formula; symmetry; method; remark; r33 [pm/V]; r13 [pm/V]; r21 [pm/V]; r62 [pm/V]
In₂AlAsSe₃; Cm; r²SCAN and r²SCAN+rVV10; signs depend on the cell's orientation; -1.28; 1.23; -0.95; -0.04